First-principles data

| crystal | symmetry | case | functional | remark | result |
|---|---|---|---|---|---|
| HgSnCO | R3m | - | r2SCAN | without LO-TO splitting | top zone-centre optical mode 600 cm^-1 |
| ordered Zr0.25Ti0.75Si | No. 25 | - | PET-OMat-S (machine-learned potential) | - | mean atomic volume 15.7 Å³ per atom |
| TaNb4VN6 | P-6 | +1% uniaxial strain along [1-100] | PBEsol | - | mean density of states in a window of roughly ±0.4 eV centred on E_F 0.218 states/eV per atom; E_strain 1.309 meV atom⁻¹; σ (uniaxial, tension positive) 4.022 GPa |
| RuCuAl | No. 107 | - | PBE | - | formation enthalpy -0.17 eV per atom |
| Fe3Pd | No. 65 | at 3 GPa | LAK | doubtful: it includes the strain energy of another functional's geometry | enthalpy with the Pm-3m phase taken as zero -23.24 meV atom⁻¹ |
| TiMo3 | No. 223 | - | EAM (force field) | - | Voigt–Reuss–Hill shear modulus 110.3 GPa; isotropic Young's modulus in the Voigt–Reuss–Hill (VRH) scheme 284.7 GPa; elastic stiffness coefficient c11 417.9 GPa; elastic stiffness coefficient c12 131.7 GPa; elastic stiffness coefficient c44 92.53 GPa |
| Sc2Pd3Al3 | P-4m2 | +1.5% biaxial strain in the (001) plane | MACE-MPA-0 (machine-learned potential) | - | E_strain 3.278 meV atom⁻¹; mean in-plane stress σ_∥ (positive = tensile) 2.063 GPa |
| AlGaMgSe4 | No. 160 | - | MACE-MPA-0 (machine-learned potential) | - | Voigt–Reuss–Hill shear modulus 15.94 GPa; isotropic Young's modulus in the Voigt–Reuss–Hill (VRH) scheme 42.05 GPa; elastic stiffness coefficient c11 68.22 GPa; elastic stiffness coefficient c12 31.27 GPa; elastic stiffness coefficient c13 19.41 GPa; elastic stiffness coefficient c33 72.15 GPa |
| KLaSn2O6 | Amm2 | at 4 GPa | PBEsol | - | calculated direct gap E_g,dir 1.940 eV |
| CoRuGeSi | Pmn21 | - | PBE | - | mean density of states in a window of roughly ±0.2 eV centred on E_F 0.577 states/eV per atom; DOS spin polarization near E_F -42.23 %; max. atomic spin moment m_s 0.749 μB |
| ZnTe | F-43m | -0.8% biaxial strain in the (001) plane | rSCAN | - | E_strain 1.007 meV atom⁻¹; mean in-plane stress σ_∥ (positive = tensile) -0.580 GPa |
| LiBiO2 | No. 166 | - | revPBE+D3(BJ) | - | directionally averaged hole effective mass (harmonic mean) 1.158 m_0 |